LDA run on VTi [No. 141], same cell size and shape as TiNb finished: net magnetic moment μ = 0.00 μB/atom
PBE run on Ni3Nb2Ge [No. 194] finished: net magnetic moment μ = 0.34 μB/atom
PBEsol+D3(BJ)-ATM run on NbRuSr2O6 [No. 87], biaxial ε∥ = +1.5%, (001) plane finished: net magnetic moment μ = 0.10 μB/atom
HSE06 run on FeTiO3 [No. 161] finished: net magnetic moment μ = 0.80 μB/atom